DFT results

Hf₃Zr₂N₅ (I4/mmm) by MACE-MPA-0 (machine-learned potential) => formation energy from the elements -1.79 eV/atom
Sb₄Se₃Te₃ (Pm) by MACE-MPA-0+D3(BJ) (machine-learned potential) => formation energy from the elements -0.18 eV/atom
Ge₇Si (P3m1) by LDA => formation energy from the elements 0.01 eV/atom
Sr₄Cr₆WO₁₆ (C2) by PBE+U => formation energy from the elements -2.39 eV/atom
W3ZrGeSi7 (I4mm) by GGA-PBEsol => formation energy from the elements -0.40 eV/atom
Eu₃ZrBi₃Sb₂ (P6₃/mcm) by PBE+U => formation energy from the elements -0.68 eV/atom
Al₄As₃Sb (Amm2) by GGA-PBE => formation energy from the elements -0.38 eV/atom
TaSi₃C₄ (P3m1) by r2SCAN+rVV10 (remark: doubtful: it includes the strain energy of another functional's geometry) => formation energy from the elements -0.15 eV/atom
YIn₂N₃ (Immm) by GGA-PBE => formation energy from the elements -0.55 eV/atom
Al3PAs2 (Cc) by PBE+D3 (remark: doubtful: it includes the strain energy of another functional's geometry) => formation energy from the elements -0.53 eV/atom
Nb2CIn MAX phase (P63/mmc) by PET-OMat-S (machine-learned potential) => formation energy from the elements -0.45 eV/atom
TaNbS₅ (P2/m) by LDA (remark: doubtful: it includes the strain energy of another functional's geometry) => formation energy from the elements -0.71 eV/atom